Within MACE-MPA-0+D3(BJ) (machine-learned potential), orthorhombic AgAsO4Sr [Cmcm] is found to have a lowest optical phonon at the zone centre (negative if imaginary) of 30.45 cm⁻¹. trigonal Au2Ca2PSb [P3m1] (at 4 GPa) was studied in HSE06 hybrid DFT, where its lowest optical phonon at the zone centre (negative if imaginary) equals 57.63 cm⁻¹. Within r²SCAN+D3(BJ), monoclinic AlBiSe [P2_1/m] (+1.2% uniaxial strain along [010]) is found to have a lowest optical phonon at the zone centre (negative if imaginary) of 50.02 cm⁻¹. Within HSE06 hybrid DFT, tetragonal CoNi2Pt [P4/mmm] (remark: doubtful: it relaxed to a cell whose proportions differ from the given one's by over 8%) is found to have a lowest optical phonon at the zone centre (negative if imaginary) of 138.6 cm⁻¹.